crystal, space group, functional, ρ [g cm⁻³], E_hull (compound itself excluded from the hull) [meV per atom], E_coh [eV/atom]
Cd8Sb2Te5, C2/c, r2SCAN+rVV10, 5.96, 12, 2.27
In31CmO48, R-3, r²SCAN, 7.18, 10, 4.57